DFT results

formula  case  method  remark  result
P substituting for Si at the coincidence interface of Si-terminated CoSi2(111) with N-terminated WC-type TaN(0001)  substituting on the most compressed Si site, one solute atom per 0.86 nm², matched at 7:12 surface cells, rotated by 10.9°, TaN strained by -2.2% and -2.2%  r²SCAN  not checked against measurements; an idealized interface, with no sites tried inside the TaN; a lower structure may exist; the clean interface may be only metastable; the solute relaxes over 1 Å off that site  impurity segregation energy with respect to a substitutional lattice site in bulk CoSi₂ (negative if bound) 0.19 eV
aqueous [In(C₆H₄NO₂)(H₂O)₄]²⁺ ion  octahedral, singlet, ligand bound by 1 carboxyl O and 1 ring N; ligand, in any protonation state: picolinate  B3LYP-D4/C-PCM with 12 explicit outer waters  -  dav(In–O_carboxyl) 2.197 Å; ⟨r(In–N_ring)⟩ 2.246 Å; mean In–O(H2O) bond length 2.192 Å; hydrogen-bond number NHB (donor: solute, acceptor: outer waters) 8; number of solute–outer water hydrogen bonds with the solute as acceptor 1